formula & space group & system & functional & remark & result & experiment \\
\hline
hafnium silicide HfSi & - & slab cut parallel to the (100) plane, ca. 10 Å thick, outermost hafnium exchanged for platinum & r²SCAN & - & WF 4.9 eV & - \\
SbNbSe4 & P2/m & two-dimensional structure, 1 layer thick & PBE+D3(BJ) & - & electronic density of states near the Fermi level (within about 0.2 eV) 0.206 states/eV per atom & - \\
Al5Sb4Bi & I-4m2 & Se_Bi, 1 in every 5 substituted & PET-OMat-S (machine-learned potential) & - & substitution energy E_sub -1.1 eV & - \\
MnS & R-3m & neutral S interstitial, 28-atom cell, Mn-rich & r²SCAN & doubtful: it includes the strain energy of another functional's geometry & E_f 5.7 eV & - \\
ordered Mg0.25Zn0.75O & Amm2 & - & PBE & - & cell length a 3.295 Å; b lattice parameter 7.928 Å; lattice parameter c 7.903 Å & - \\
rhenium silver chloride ReAg2Cl6 & R-3 & neutral O_i, 36-atom simulation cell & rVV10 & not the ground state & maximum displacement of a host atom from its unrelaxed position 1.221 Å & - \\
Cd2MgZnSn4O12 & R3 & - & PBEsol & doubtful: it includes the strain energy of another functional's geometry & formation energy -1.7 eV per atom & - \\
CsCl-type SmCd & Pm-3m & - & PBEsol & - & cell length a 3.813 Å; mass density 7.872 g cm⁻³; mean distance to the closest neighbouring atom 3.302 Å; shortest interatomic distance 3.302 Å & a = 3.779 Å (CsCl type, 298 K) \\
Al2Se2ClBr & Pmm2 & Te_Br, 1 in every 4, with -1.2% equibiaxial strain parallel to (001) in the ordered crystal's frame & HSE06 & - & calculated largest spacing between adjacent energy levels near the Fermi level 1.227 eV; calculated HOMO-LUMO energy gap ΔE_HL 0.000 eV; M_tot per cell 0.999 Bohr magnetons; largest local spin magnetic moment μ_spin 0.480 Bohr magnetons & - \\
cerium oxide Ce2O3 & - & slab cut parallel to the (0001) plane, ca. 12 Å thick, outermost oxygen exchanged for sulfur & r²SCAN & - & electron affinity 5.7 eV & - \\
ordered W0.5Mo0.5S2 & Cm & two-dimensional structure, 1 layer thick & HSE06@PBE & - & ionization energy 6.0 eV & - \\
L10 NiFe & - & (110) facet, 10.5 Å slab & PET-OMat-S (machine-learned potential) & - & γ_surf 2.5 J/m² & - \\